First-principles data

At the SevenNet-l3i5 (machine-learned potential) level, Ni10Al2Se3S in Amm2 (remark: doubtful: it includes the strain energy of another functional's geometry) shows an energy of mixing from Ni5AlSe2 and Ni5AlS2 in the I4/mmm structure of -0.048 meV/atom.